## Sb4S4BrI3 (space group Pm)
PBE+D3(BJ) results
shortest distance from S to its first shell of neighbours: 2.504 Å
longest distance from S to its first shell of neighbours: 2.687 Å

## Y3TaO7 (space group C2221), +2% uniaxial strain along [010]
HSE06@PBE results
calculated band gap: 5.43 eV